Computed values

DFT-HSE06 run on Cd3O2S (Cmc21, #36) finished: signed distance to the hull of all other phases (positive above) = 26 meV per atom